DFT (r2SCAN) gives Zr2Pd9Ga (P4/mmm) a real part of the relative permittivity at 633 nm of 14 and an imaginary part of the dielectric constant at a wavelength of 633 nm of 41.
DFT (r2SCAN) gives MnRh3Al2 (#123) a real part of the relative permittivity at 633 nm of -1.5 and an imaginary part of the dielectric constant at a wavelength of 633 nm of 21.
DFT (r2SCAN) gives Y4AuS3 (Cmmm) a real part of the relative permittivity at 633 nm of -1.3 and an imaginary part of the dielectric constant at a wavelength of 633 nm of 11.
r²SCAN+rVV10 predicts that Sc2SnTe (I41/amd) has a real part of the relative permittivity at 633 nm of 5.0 and an imaginary part of the dielectric constant at a wavelength of 633 nm of 15.
DFT (r2SCAN) gives LiRh4In3 (#139) a real part of the relative permittivity at 633 nm of -0.37 and an imaginary part of the dielectric constant at a wavelength of 633 nm of 19.
r²SCAN+rVV10 gives La5SiTe4 (#87) a real part of the relative permittivity at 633 nm of 4.0 and an imaginary part of the dielectric constant at a wavelength of 633 nm of 5.2.
DFT (r2SCAN) gives La2Ir2Ge2C (C2/m) a real part of the relative permittivity at 633 nm of 6.4 and an imaginary part of the dielectric constant at a wavelength of 633 nm of 17.
DFT (r2SCAN) predicts that CoPt (P4/nmm) has a real part of the relative permittivity at 633 nm of -17 and an imaginary part of the dielectric constant at a wavelength of 633 nm of 24.
DFT (r2SCAN) predicts that La2Ni5Ir5 (#47) has a real part of the relative permittivity at 633 nm of -9.7 and an imaginary part of the dielectric constant at a wavelength of 633 nm of 30.
r²SCAN+rVV10 predicts that HgSn3SbP (P21/m) has a real part of the relative permittivity at 633 nm of -6.9 and an imaginary part of the dielectric constant at a wavelength of 633 nm of 35.
DFT (r2SCAN) predicts that Sc2Rh5GaB2 (#127) has a real part of the relative permittivity at 633 nm of 5.9 and an imaginary part of the dielectric constant at a wavelength of 633 nm of 20.
r²SCAN+rVV10 predicts that CaY2P (#166) has a real part of the relative permittivity at 633 nm of -2.1 and an imaginary part of the dielectric constant at a wavelength of 633 nm of 6.3.
DFT (r2SCAN) predicts that La2NS (#166) has a real part of the relative permittivity at 633 nm of 0.99 and an imaginary part of the dielectric constant at a wavelength of 633 nm of 1.1.
DFT (r2SCAN) predicts that LuNiGe3 (#65) has a real part of the relative permittivity at 633 nm of 2.2 and an imaginary part of the dielectric constant at a wavelength of 633 nm of 22.
DFT (r2SCAN) gives LaMgAl (#194) a real part of the relative permittivity at 633 nm of 3.8 and an imaginary part of the dielectric constant at a wavelength of 633 nm of 29.
DFT (r2SCAN) gives TiCu2Ga3 (#65) a real part of the relative permittivity at 633 nm of 6.2 and an imaginary part of the dielectric constant at a wavelength of 633 nm of 22.
DFT (r2SCAN) predicts that Y2Ru2Ga2C (#12) has a real part of the relative permittivity at 633 nm of 4.8 and an imaginary part of the dielectric constant at a wavelength of 633 nm of 21.
DFT (r2SCAN) predicts that NiPtCuGa (#216) has a real part of the relative permittivity at 633 nm of -1.7 and an imaginary part of the dielectric constant at a wavelength of 633 nm of 15.
DFT (r2SCAN) gives MgPt4CuAl2 (R-3m) a real part of the relative permittivity at 633 nm of -5.6 and an imaginary part of the dielectric constant at a wavelength of 633 nm of 9.4.
DFT (r2SCAN) gives DyNiGe3 (#65) a real part of the relative permittivity at 633 nm of 1.8 and an imaginary part of the dielectric constant at a wavelength of 633 nm of 23.
DFT (r2SCAN) gives Ca3Au4Zn4 (#71) a real part of the relative permittivity at 633 nm of -18 and an imaginary part of the dielectric constant at a wavelength of 633 nm of 14.
DFT (r2SCAN) gives Ca6Au2Ga (#69) a real part of the relative permittivity at 633 nm of -12 and an imaginary part of the dielectric constant at a wavelength of 633 nm of 8.3.
DFT (r2SCAN) gives Ta2MnRu (#123) a real part of the relative permittivity at 633 nm of 18 and an imaginary part of the dielectric constant at a wavelength of 633 nm of 27.
DFT (r2SCAN) gives Pd8Ga2P (#12) a real part of the relative permittivity at 633 nm of -4.1 and an imaginary part of the dielectric constant at a wavelength of 633 nm of 20.